DFT results

As1 O5 V1 [P-1] by r2SCAN+rVV10 => G-modulus 47 GPa, Young's modulus of elasticity 109 GPa
Zn3Al2Sn3As8 [I-43m] by r2SCAN+rVV10 => density ρ 5.12 g/cm3, ΔE vs. competing phases 39 meV atom⁻¹, E_coh 3.26 eV per atom